HSE06 gives rhombohedral HgGa4P4Se [No. 160] a computed band gap of 1.64 eV.